amorphous gallium zinc oxide with an atomic Ga:Zn ratio of 5:1, O atom (bonded to 2 Ga and 1 Zn; 3.98 Å from the defect) at an O vacancy (charge 0; the missing O was bonded to 3 Ga; nearest metals Ga at 1.5 Å, Ga at 1.6 Å, Ga at 2.2 Å, Ga at 3.1 Å and Zn at 3.5 Å) by HSE06 on r2SCAN geometries (remark: such values missed their lab check; a learned potential made the glass; the sign means little, as η is near 1) => ¹⁷O quadrupolar coupling constant C_Q 4.57 MHz
elemental silicon, Pt_Si-Zn_Si, in its lowest form at each charge by DD-r2SCAN => lowest diagonal component of the elastic dipole tensor in its principal axes, for charge state -1 and a Fermi level at the valence band edge (positive if it swells the crystal) -4.9 eV, middle principal elastic dipole moment at charge -1, Fermi level at VBM (sign convention: positive expands the crystal) -1.6 eV, maximum principal elastic dipole, charge -1, EF − E_VBM = 0 (positive for expansion) 6.4 eV
reaction Ir(MeCp)(cod)* → Ir(cyclo[C(CH2)CHCHCHCH])(cod)* + H* on Ir(111) precovered with 3.7 NH per nm², 1.61 nm² cell, cod: 1,5-cyclooctadiene by harmonic transition-state theory on r2SCAN+rVV10//rev-vdW-DF2 (remark: the same calculation in rev-vdW-DF2 missed its lab check on clean surfaces' barriers; the layer has a lower arrangement that the search missed; the search may have missed a lower arrangement of the layer; any barrier to entering the layer is left out; may be too fast, as any rise to the separated fragments isn't counted) => log10(sr) at 300 °C, with sr the reactive sticking coefficient without blocking by the layer -3.0
W on the Co sublattice at the Σ3 (112)[11̄0] symmetric tilt GB of CaF2-type CoSi₂, one solute atom per 1.04 nm² by DFT (PBEsol) (remark: not checked against measurements; the fracture surfaces are metastable; a lower, rearranged form isn't counted) => change in Griffith work of interfacial separation per solute atom (Rice-Wang, negative if embrittling), solute at the energetically preferred site on either fracture surface -0.50 eV
reaction Pt(MeCp)(CH3)3(g) + 3/4 HCHO(g) → Pt(s) + cyclo[C(CH2)CHCHCHCH](g) + 3/2 C2H2(g) + 3/4 CO(g) + 17/4 H2(g) by RPBE//rev-vdW-DF2 (remark: this method missed its lab check, putting depositions too far uphill) => electronic reaction energy ΔEr 4.76 eV, thermodynamic driving force as ΔG of reaction at 200 °C, each gas at 1 bar 0.29 eV, thermodynamic driving force as ΔG of reaction at 300 °C, each gas at 1 bar -0.44 eV, thermodynamic driving force as ΔG of reaction at 400 °C, each gas at 1 bar -1.18 eV
Al-terminated Al₃Ti(110) surface with one Al atom at 1.1 Å depth replaced by Zr by rev-vdW-DF2 (remark: this method missed its lab check on pure metals) => substitutional energy of Zr at the Al site (μ_Zr and μ_Al from the pure solids) 0.44 eV, energy of the impurity at this site relative to the same kind of site 4.0 Å deep (negative means more stable here) 0.02 eV
wurtzite ZnO in P63mc, Li on Zn's site next to a vacancy of Zn, charge -1, spin 1, about C1 symmetry, nucleus: Zn with 4 O at 1.94 to 2.00 Å, 5.33 Å from the atom with the most spin by DD-PBE0 on HSE06 geometries (remark: the isotropic part lacks core polarization) => isotropic hyperfine coupling constant of ⁶⁷Zn -9.08 MHz, ⁶⁷Zn anisotropic hyperfine constant b (A∥ = a + 2b) -0.86 MHz
decomposition of SiH₂Cl₂* to SiHCl₂* + H* over silicon-terminated Mo₃Si(110) with preadsorbed oxygen (17.0 atoms/nm²), 1.35 nm² cell by optB88-vdW//rev-vdW-DF2 (remark: the same calculation in rev-vdW-DF2 missed its lab check on clean surfaces' barriers; the layer has a lower arrangement that the search missed; the barrier may be too high, as the path starts above the reactants' lowest state; the surface itself rearranges; counts from the reactant's rearranged layer; the top may be too high, as its layer is in a higher form than the reactant's; the search may have missed a lower arrangement of the layer; may include a further rebuilding of the surface; it binds differently on the clean surface) => change in transition-state energy from the clean surface, with both energies relative to the gas 7.21 eV
Ta in P42/mnm, S migration by the interstitial mechanism, in the fastest direction, along [001], under 1 bar of S2, as if the solution stayed dilute and no compound formed by RPBE + harmonic transition-state theory on rescaled r2SCAN geometries and vibrations (remark: not checked against measurements; beyond the dilute limit, so only a formal value) => common logarithm of the permeability coefficient in atoms per metre per second at 100 °C 13.4, common logarithm of the permeability coefficient in atoms per metre per second at 400 °C 14.9
reaction Al(CH3)2Cl* → Al(CH3)Cl* + CH3* on Al-terminated γ-TiAl(110) precovered with 6.6 I per nm², 1.37 nm² cell by r2SCAN+rVV10//rev-vdW-DF2 (remark: the same calculation in rev-vdW-DF2 missed its lab check on clean surfaces' barriers; the surface itself rearranges; the layer rearranges into a higher form than its reference, and a lower one may exist; an adsorbed state may be short-lived; the saddle has no imaginary mode on a rigid slab; may include a further rebuilding of the surface; the slab's lower magnetic state isn't used) => transition-state energy relative to the adsorbed reactant 1.71 eV
gaseous Ga(NEt2)2, name: bis(diethylamido)gallium by binary-encounter-Bethe (BEB) theory on G0W0 levels//ωB97X-D3(BJ) (remark: not checked against measurements) => total electron-impact ionization cross section Q_ion(8 eV) 0.167 Å², total electron-impact ionization cross section Q_ion(10 eV) 1.10 Å², total electron-impact ionization cross section Q_ion(12 eV) 2.15 Å², total electron-impact ionization cross section Q_ion(15 eV) 5.45 Å², total electron-impact ionization cross section Q_ion(20 eV) 12.6 Å², total electron-impact ionization cross section Q_ion(30 eV) 22.9 Å²
F-terminated m-ZrO₂(1̄11) (18.0 F nm⁻²), reaction Zr* + 4 F* + Sn(acac)2(g) → Zr vacancy + ZrF3(acac)(g) + SnF(acac)(g) at a top Zr atom (originally bonded to 6 F; already out on the surface, 6.4 Å from its lattice site), in a rebuilt form of the surface, 1.33 nm² cell by rev-vdW-DF2//r2SCAN+rVV10 (remark: r2SCAN+rVV10 missed its lab check on which materials etch; the surface has many rebuilt forms, and lower ones may exist; the surface is metastable, as it has a lower form) => overall ΔE per removed atom 1.63 eV